Compound, Case, Method, Remark, Result
bare Ru(0001), "Cl atom (in Cl4W; bonded to W, and to Ru of the surface; one of 3 alike) of the adsorbed product of the step WCl5 → WCl4* + Cl*, coverage 0.99 per nm²", PBEsol ΔSCF on r²SCAN+rVV10 geometries, "its lab check passed, but had no case like this; the product may have lower forms", "core-level Cl 2p3/2 binding energy (from the Fermi level, calibrated to one measured line) 198.95 eV"
"Si(100)-(2×1), with one NH2 and one H on each dimer, and every NH2 on the same side of the row", "Cl atom (bonded to B; one of 3 alike) of intact adsorbed BCl3, coverage 0.85 per nm²", PBEsol ΔSCF on r²SCAN+rVV10 geometries, "its lab check passed, but had no case like this", "core-level Cl 2p3/2 binding energy (from the vacuum level of the adsorbate-free surface, calibrated to one measured line) 203.44 eV"
clean β-Si₃N₄(0001) surface, "Cl atom (bonded to Hf) of intact adsorbed HfCl4, coverage 0.67 per nm²", HSE06 ΔSCF on r²SCAN+rVV10 geometries, "its lab check passed, but had no case like this; the surface is metastable, as it has a lower form; partly dissociated, with a bond stretched by over 18%", "core-level Cl 2p3/2 binding energy (from the vacuum level of the adsorbate-free surface, calibrated to one measured line) 203.76 eV"
bare (1̄11) surface of monoclinic HfO₂, "Cl atom (in Cl2Hf; bonded to Hf, and to Hf of the surface) of the adsorbed product of the step HfCl3* → HfCl2* + Cl* (earlier: HfCl4 dissociates at its bond to Cl), coverage 0.76 per nm²", HSE06 ΔSCF on r²SCAN+rVV10 geometries, "its lab check passed, but had no case like this; the product may have lower forms", "core-level Cl 2p3/2 binding energy (from the vacuum level of the adsorbate-free surface, calibrated to one measured line) 203.77 eV"
(101) face of alpha-cristobalite SiO₂ carrying 4.9 hydroxyls per square nanometre as single silanols, "Cl atom (in ClMoO2; bonded to Mo) of the adsorbed product of the step O-SiMe3* + MoO2Cl2 → O-MoO2Cl* + SiMe3Cl (earlier: SiMe3(NMe2) binds at O-H and loses NMe2 as HNMe2), coverage 0.61 per nm²", PBEsol ΔSCF on r²SCAN+rVV10 geometries, "its lab check passed, but had no case like this; the product may have lower forms", "core-level Cl 2p3/2 binding energy (from the vacuum level of the adsorbate-free surface, calibrated to one measured line) 205.49 eV"
uncovered (110) face of molybdenum, "Cl atom (bonded to 3 Mo of the surface; one of 3 alike) of reacted MoOCl4 (split into ClMoO (on Mo) and 3 × Cl (on Mo)), coverage 0.89 per nm²", r²SCAN ΔSCF on r²SCAN+rVV10 geometries, "its lab check passed, but had no case like this; other products may be lower", "core-level Cl 2p3/2 binding energy (from the Fermi level, calibrated to one measured line) 199.32 eV"
clean (0001)-oriented α-Al₂O₃ surface, "Cl atom (bonded to Al of the surface) of reacted SiCl4 (split into Cl3Si (on Al and O) and Cl (on Al)), coverage 0.73 per nm²", HSE06 ΔSCF on r²SCAN+rVV10 geometries, "its lab check passed, but had no case like this; other products may be lower", "core-level Cl 2p3/2 binding energy (from the vacuum level of the adsorbate-free surface, calibrated to one measured line) 202.82 eV"
amorphous InGaZnO4 with 6.9 OH per nm², "Cl atom (bonded to Hf; accepting an H bond from O; Cl-Hf 2.43 Å) of intact adsorbed HfCl4, coverage 0.86 per nm²", r²SCAN ΔSCF on r²SCAN+rVV10 geometries, "its lab check passed, but had no case like this; one small patch, and a learned potential made the glass; the surface is metastable, as it has a lower form; a bond of the surface opens", "core-level Cl 2p3/2 binding energy (from the vacuum level of the adsorbate-free surface, calibrated to one measured line) 202.42 eV"
bare Ir(111), "Cl atom (bonded to Al, and to Ir of the surface; one of 2 alike) of intact adsorbed AlCl3, coverage 0.98 per nm²", r²SCAN ΔSCF on r²SCAN+rVV10 geometries, "its lab check passed, but had no case like this", "core-level Cl 2p3/2 binding energy (from the Fermi level, calibrated to one measured line) 198.44 eV"
pristine C54 TiSi₂(001), "Cl atom (in Cl3Ti; bonded to Ti, and to Ti of the surface; one of 3 alike) of reacted TiCl4 (split into Cl3Ti (on Si and Ti) and Cl (on Ti)), coverage 0.64 per nm²", RPBE ΔSCF on r²SCAN+rVV10 geometries, "its lab check passed, but had no case like this; the thin slab distorts; the surface is metastable, as it has a lower form; other products may be lower", "core-level Cl 2p3/2 binding energy (from the Fermi level, calibrated to one measured line) 199.26 eV"
uncovered (111) face of copper, "Cl atom (bonded to 3 Cu of the surface; one of 3 alike) of reacted PCl3 (split into P (on Cu) and 3 × Cl (on Cu)), coverage 1.14 per nm²", RPBE ΔSCF on r²SCAN+rVV10 geometries, "its lab check passed, but had no case like this; other products may be lower", "core-level Cl 2p3/2 binding energy (from the Fermi level, calibrated to one measured line) 198.31 eV"
uncovered (111) face of rhodium, "Cl atom (bonded to 3 Rh of the surface; one of 3 alike) of reacted PCl3 (split into P (on Rh) and 3 × Cl (on Rh)), coverage 1.01 per nm²", PBEsol ΔSCF on r²SCAN+rVV10 geometries, "its lab check passed, but had no case like this; other products may be lower", "core-level Cl 2p3/2 binding energy (from the Fermi level, calibrated to one measured line) 198.65 eV"